* wurtzite GaN with B on 8.33% of the cation sites, stress-free, one quasi-random Ga44B4N48 cell: r²SCAN+rVV10 (remark: not checked against measurements) static dielectric constant perpendicular to c at fixed strain 9.74, static dielectric constant along c at fixed strain 10.92
* AlN (wurtzite), Gd content 16.7% of cation sites, (0001) film at -3% biaxial strain, one quasi-random Al40Gd8N48 cell: DFT (PBEsol) (remark: not checked against measurements) static dielectric constant perpendicular to c at fixed strain 9.77, static dielectric constant along c at fixed strain 11.41
* wurtzite Al0.75Sc0.25N with O on 6.25% of the anion sites and compensating vacancies on 2.08% of the cation sites, (0001) film at 0% biaxial strain, one quasi-random Al35Sc12N45O3 cell: DFT (r2SCAN) (remark: not checked against measurements) static dielectric constant perpendicular to c at fixed strain 8.89, static dielectric constant along c at fixed strain 11.54
* Zn and Hf co-doped wurtzite AlN (12.5% and 12.5% of cation sites, respectively), stress-free, one quasi-random Al36Zn6Hf6N48 cell: DFT (PBEsol) static dielectric constant perpendicular to c at fixed strain 9.61, static dielectric constant along c at fixed strain 14.05
* Mg and Ta co-doped wurtzite AlN (16.7% and 8.33% of cation sites, respectively), stress-free, one quasi-random Al36Mg8Ta4N48 cell: DFT-LDA static dielectric constant perpendicular to c at fixed strain 8.86, static dielectric constant along c at fixed strain 10.90
* Al0.75Sc0.25N (wurtzite), Y content 2.08% of cation sites, stress-free, one quasi-random Al35Sc12YN48 cell: r²SCAN+rVV10 static dielectric constant perpendicular to c at fixed strain 9.22, static dielectric constant along c at fixed strain 12.19
* AlN (wurtzite), La content 8.33% of cation sites, (0001) film at +1% biaxial strain, one quasi-random Al44La4N48 cell: r²SCAN+rVV10 (remark: not checked against measurements) static dielectric constant perpendicular to c at fixed strain 9.63, static dielectric constant along c at fixed strain 11.54
* Zn and Zr co-doped wurtzite AlN (8.33% and 8.33% of cation sites, respectively), (0001) film at +2% biaxial strain, one quasi-random Al40Zn4Zr4N48 cell: DFT (PBEsol) (remark: not checked against measurements) static dielectric constant perpendicular to c at fixed strain 9.76, static dielectric constant along c at fixed strain 13.39